We ran DFT-HSE06 on trigonal SiC [P3m1] and found that its density is 3.144 g/cm³, its mean distance to the nearest neighbour is 1.820 Å, its lattice constant a is 3.071 Å, its lattice constant c is 10.38 Å and its mean distance from the C site to its 4 nearest neighbours is 1.855 Å. In the lab, SiC (phase not stated) shows a density of 3.217 g/cm³ (298 K).
When MoSb2 [Pnnm] is calculated with DFT-PBEsol, the density is 8.178 g/cm³, the mean distance to the nearest neighbour is 2.692 Å, the lattice constant a is 6.302 Å, the lattice constant b is 6.877 Å, the lattice constant c is 3.181 Å and the mean distance from the Mo site to its 6 nearest neighbours is 2.710 Å.
We ran DFT-r2SCAN on Zr4PtIn2Ga [P4/mmm] and found that its density is 8.848 g/cm³ and its mean distance to the nearest neighbour is 2.950 Å.
When monoclinic Zn4Pb3Se7 [Cm] is calculated with DFT-HSE06, the density is 5.875 g/cm³, the mean distance to the nearest neighbour is 2.548 Å, the lattice constant a is 13.86 Å, the lattice constant b is 4.152 Å, the lattice constant c is 14.10 Å and the β of the conventional cell is 90.69 °.
We ran DFT-r2SCAN on NiAuIn3 [P2/m] and found that its density is 9.972 g/cm³, its mean distance to the nearest neighbour is 2.729 Å, its lattice constant a is 5.549 Å, its lattice constant b is 4.510 Å, its lattice constant c is 7.993 Å and its β of the conventional cell is 92.18 °.
We ran DFT-PBEsol on cubic MgCoHf2 [F-43m] and found that its density is 10.51 g/cm³, its mean distance to the nearest neighbour is 2.827 Å, its lattice constant a is 6.528 Å and its mean distance from the Hf site to its 8 nearest neighbours is 2.827 Å.
We ran DFT-PBEsol on Mn5CoNi [R3m] and found that its density is 9.057 g/cm³, its mean distance to the nearest neighbour is 2.412 Å, its lattice constant a is 2.438 Å, its lattice constant c is 41.93 Å and its mean distance from the Mn site to its 12 nearest neighbours is 2.438 Å.
We ran DFT-PBEsol on tetragonal Pb [I4/mmm] and found that its density is 11.47 g/cm³, its mean distance to the nearest neighbour is 3.474 Å, its lattice constant a is 3.517 Å, its lattice constant c is 4.853 Å and its mean distance from the Pb site to its 12 nearest neighbours is 3.488 Å. In experiments on Pb (phase not stated), the density is 11.35 g/cm³ (293 K, compressed).
When tetragonal ordered In0.75Al0.25As0.5Sb0.5 [P-4m2] is calculated with DFT-HSE06, the density is 5.302 g/cm³, the mean distance to the nearest neighbour is 2.661 Å, the lattice constant a is 4.393 Å, the lattice constant c is 12.41 Å and the mean distance from the As site to its 4 nearest neighbours is 2.600 Å.
We ran rVV10 on HgVS2 [Pmc21] (spins alternating (100) planes) and found that its density is 6.383 g/cm³ and its mean distance to the nearest neighbour is 2.485 Å.
When rhombohedral TiW4Nb2Ta [R-3m] is calculated with DFT-r2SCAN, the density is 14.39 g/cm³, the mean distance to the nearest neighbour is 2.747 Å, the lattice constant a is 4.528 Å, the lattice constant c is 22.42 Å and the mean distance from the Ti site to its 8 nearest neighbours is 2.783 Å.
We ran DFT-r2SCAN on Ba4NiAgO8 [Cmmm] and found that its density is 6.510 g/cm³, its mean distance to the nearest neighbour is 2.163 Å, its lattice constant a is 5.752 Å, its lattice constant b is 13.01 Å, its lattice constant c is 5.751 Å and its mean distance from the Ni site to its 6 nearest neighbours is 1.918 Å.
We ran DFT-r2SCAN on rhombohedral Ga2S3 [R-3c] and found that its density is 4.305 g/cm³, its mean distance to the nearest neighbour is 2.389 Å, its lattice constant a is 6.147 Å, its lattice constant c is 16.67 Å and its mean distance from the Ga site to its 6 nearest neighbours is 2.466 Å. When Ga2S3 (Cc) is measured, the density is 3.75 g/cm³.
We ran DFT-r2SCAN on LuZrInAl [P4mm] and found that its density is 7.835 g/cm³, its mean distance to the nearest neighbour is 3.044 Å, its lattice constant a is 3.148 Å, its lattice constant c is 8.723 Å and its mean distance from the Lu site to its 12 nearest neighbours is 3.156 Å.
When monoclinic Mn2Se3 [P2_1/m] is calculated with DFT-r2SCAN, the density is 5.400 g/cm³, the mean distance to the nearest neighbour is 2.538 Å, the lattice constant a is 6.473 Å, the lattice constant b is 3.734 Å, the lattice constant c is 9.046 Å and the β of the conventional cell is 102.7 °.
When tetragonal Cu2SrSe4 [I4_1/a] is calculated with DFT-r2SCAN, the density is 5.135 g/cm³, the mean distance to the nearest neighbour is 2.456 Å, the lattice constant c is 11.42 Å and the mean distance from the Se site to its 2 nearest neighbours is 2.376 Å.
When trigonal Zn2MgPbTe4 [P3m1] is calculated with DFT-HSE06, the density is 5.320 g/cm³, the mean distance to the nearest neighbour is 2.766 Å, the lattice constant a is 4.449 Å, the lattice constant c is 15.89 Å and the mean distance from the Mg site to its 4 nearest neighbours is 2.763 Å.
We ran DFT-PBEsol on Zr4MnPdP2 [Pm] and found that its density is 7.115 g/cm³, its mean distance to the nearest neighbour is 2.544 Å, its lattice constant a is 5.312 Å, its lattice constant b is 3.683 Å, its lattice constant c is 7.488 Å and its β of the conventional cell is 110.4 °.
When rhombohedral GaCaSbS [R3m] is calculated with DFT-HSE06, the density is 3.564 g/cm³, the mean distance to the nearest neighbour is 2.539 Å, the lattice constant a is 4.403 Å, the lattice constant c is 21.95 Å and the mean distance from the Ca site to its 4 nearest neighbours is 2.811 Å.
We ran DFT-r2SCAN on Ni6InO8 [Fm-3m] and found that its density is 5.555 g/cm³, its mean distance to the nearest neighbour is 1.881 Å, its lattice constant a is 8.927 Å and its mean distance from the Ni site to its 4 nearest neighbours is 1.857 Å.
When BaCa3S4 [P4/mmm] is calculated with DFT-PBEsol, the density is 3.180 g/cm³, the mean distance to the nearest neighbour is 2.813 Å, the lattice constant a is 4.163 Å, the lattice constant c is 11.63 Å and the mean distance from the Ca site to its 6 nearest neighbours is 2.914 Å.
We ran DFT-PBEsol on tetragonal Ga4InNaSe8 [P-42m] and found that its density is 4.615 g/cm³, its mean distance to the nearest neighbour is 2.468 Å, its lattice constant a is 5.462 Å, its lattice constant c is 12.65 Å and its mean distance from the Na site to its 4 nearest neighbours is 2.859 Å.
We ran DFT-PBEsol on cubic BiLa6Se8 [Fm-3m] and found that its density is 6.406 g/cm³, its mean distance to the nearest neighbour is 2.980 Å, its lattice constant a is 12.02 Å and its mean distance from the Bi site to its 6 nearest neighbours is 2.951 Å.
We ran DFT-r2SCAN on orthorhombic NbTi3C3 [Cmcm] and found that its density is 5.539 g/cm³, its mean distance to the nearest neighbour is 2.119 Å, its lattice constant a is 8.755 Å, its lattice constant b is 8.636 Å, its lattice constant c is 4.323 Å and its mean distance from the Nb site to its 3 nearest neighbours is 2.184 Å.